Computed values

crystal, symmetry, method, reflectivity at 450 nm [%], reflectivity at 550 nm [%], reflectivity at 633 nm [%], reflectivity at 650 nm [%]
IrLa2Ge3, Fmmm, r²SCAN, 45, 46, 47, 47
ZnPt2NiSc4, R-3m, r²SCAN, 29, 33, 45, 48
Mn6CaP4, P-6m2, r²SCAN, 42, 46, 47, 47
Mg2Ru5B4, Pbam, r²SCAN, 48, 49, 49, 49
HfCoAl2, Cmcm, r²SCAN, 52, 53, 55, 54
SrRhZnSi2, I-4m2, r²SCAN, 41, 33, 36, 42
AlCuCa, Pbcm, r²SCAN, 59, 62, 66, 67
Zr6AuAl, P4/mmm, r²SCAN, 53, 58, 63, 64
Ir4TaY2Ge3, P-4m2, r²SCAN, 44, 42, 43, 44
HfScSe3, C2/m, r²SCAN, 32, 25, 19, 18
Pd5LaSb2, Immm, r²SCAN, 44, 47, 52, 53
TiMn4Sn, F-43m, r²SCAN, 57, 59, 65, 65
Mo2Ta3, I4/mmm, r²SCAN, 53, 56, 57, 56
Bi5Pt, Cm, r²SCAN+rVV10, 67, 69, 69, 68
Zr5Ir3, P63/mcm, r²SCAN, 53, 56, 59, 59
SnZn2Sb2, I4cm, r²SCAN+rVV10, 63, 56, 57, 58
Zr2FeCu, P4/mmm, r²SCAN, 50, 51, 52, 52
Ga4Zn2Ag5, C2/m, r²SCAN, 76, 74, 73, 72
Au3NiY2, Pmm2, r²SCAN, 47, 53, 58, 59
ZnRhNb6, I4/mmm, r²SCAN, 60, 61, 63, 64
La5BaP6, C2/m, r²SCAN+rVV10, 26, 27, 27, 28
Al3Au4ScLa2, P-4m2, r²SCAN, 52, 55, 56, 57
Nb4As3, Cmcm, r²SCAN, 49, 52, 54, 54
Y8C3NSe4, R-3m, r²SCAN, 29, 30, 31, 31
Al2CuY, R-3m, r²SCAN, 55, 54, 54, 54
Zn4Cu8Y, I4/mmm, r²SCAN, 60, 67, 79, 80
PdCuAl2, P4/mmm, r²SCAN, 57, 55, 51, 50
AuY4C2Sb, P-6m2, r²SCAN, 56, 48, 45, 44
Al3Ni2La5, Cmcm, r²SCAN, 55, 60, 57, 57
Cr5N6, P63/mcm, r²SCAN, 47, 49, 49, 49
BaMg3Cu, Pm-3m, r²SCAN, 59, 55, 56, 55
LaPdAu, P-62m, r²SCAN, 41, 41, 48, 49